Simulation summary

Calculations on the C-F pair (C_O–F_O) in β-Ga2O3 in C2/m, no. 12 (in its lowest form at each charge) with DFT (r2SCAN) (remark: its two charges lie on unlike sites or axes; not checked against measurements) yield a transition level above valence band (+1/-1) of 2.24 eV, a pressure coefficient of the transition level's height above the valence band (+1/-1) of 15 meV/GPa and a pressure coefficient of the transition level's depth below the conduction band (+1/-1) of 30 meV/GPa.

Calculations on a Li substitutional on Ga in wurtzite GaN in P63mc, no. 186 with r2SCAN with HSE06 band edges + a polaron self-interaction correction (remark: may be too deep; the host's gap may be too narrow) yield a transition level above valence band (-1/-2) of 1.31 eV and a transition level below conduction band (-1/-2) of 1.90 eV.

Calculations on an Y substitutional on Si in 3C-SiC with G0W0 from r2SCAN + r2SCAN relaxation energies (remark: less sure for a partly filled d or f shell; not converged with the cell's size; not checked against measurements) yield a transition level above valence band (0/-1) of 1.12 eV.

With r2SCAN+rVV10, we obtain for an interstitial W atom inside a free-standing 2H-WS2 monolayer at +4% biaxial strain (remark: such values missed their lab check) a transition level above valence band (+1/0) of -0.12 eV, a transition level below conduction band (+1/0) of 1.14 eV and a transition level relative to the vacuum level (+1/0) of -5.81 eV.

Calculations on an interstitial Si atom in ferroelectric LiTaO3 in R3c, no. 161 with r2SCAN with HSE06 band edges (remark: a lower state may be missing; the guest may have taken a host atom's site; a charge may not be stable; the host's gap is unsure) yield a transition level above valence band (+4/+2) of 4.23 eV and a transition level below conduction band (+4/+2) of 1.21 eV.

With DD-RSH-CAM, we obtain for an In substitutional on Hf in polar orthorhombic HfO2 in Pca21, no. 29 (remark: this method missed its lab check) a transition level above valence band (+1/-1) of 1.55 eV and a transition level below conduction band (+1/-1) of 5.55 eV.

Calculations on Pd_Mo in free-standing monolayer 2H-MoTe2 with dielectric-dependent range-separated hybrid r2SCAN (remark: the defect holds the carrier little better than the perfect sheet does; such values missed their lab check) yield a transition level above valence band (-1/-2) of 1.85 eV, a transition level below conduction band (-1/-2) of 0.05 eV and a transition level relative to the vacuum level (-1/-2) of -3.55 eV.

Calculations on an I substitutional on Se in 2H-WSe2 in P63/mmc, no. 194 with G0W0 from r2SCAN + r2SCAN+rVV10 relaxation energies (remark: not converged with the cell's size; not checked against measurements) yield a transition level above valence band (+1/0) of 1.20 eV.

Calculations on a vanadium substitutional on Ga in InGaZnO4 in P2/m, no. 10 (with its cations ordered, in its lowest form at each charge) with DFT (r2SCAN) (remark: not checked against measurements) yield a transition level above valence band (+2/+1) of 1.08 eV, a pressure coefficient of the transition level's height above the valence band (+2/+1) of -21 meV/GPa and a pressure coefficient of the transition level's depth below the conduction band (+2/+1) of 40 meV/GPa.

With r2SCAN with HSE06 band edges, we obtain for a C substitutional on Al in zinc-blende AlAs in F-43m, no. 216 (remark: this method missed its lab check) a transition level above valence band (+1/0) of 1.25 eV, a transition level below conduction band (+1/0) of 0.84 eV, a transition level above valence band (0/-1) of 1.70 eV and a transition level below conduction band (0/-1) of 0.39 eV.

Calculations on a Cd substitutional on Si in alpha-quartz SiO2 in P3221, no. 154 (net spin 0 μB at charge 0 and 1 μB at charge -1) with DFT (r2SCAN) (remark: it has rearranged away from the named sites; this method missed its lab check) yield a transition level above valence band (0/-1) of 1.49 eV and a transition level below conduction band (0/-1) of 5.11 eV.

With r2SCAN with HSE06 band edges, we obtain for a Ru substitutional on Zn in zinc-blende ZnSe in F-43m, no. 216 (remark: less sure for a partly filled d or f shell; the host's gap may be too narrow) a transition level above valence band (+2/+1) of 0.49 eV, a transition level below conduction band (+2/+1) of 1.93 eV, a transition level above valence band (+1/0) of 1.12 eV, a transition level below conduction band (+1/0) of 1.30 eV, a transition level above valence band (0/-1) of 1.74 eV and a transition level below conduction band (0/-1) of 0.68 eV.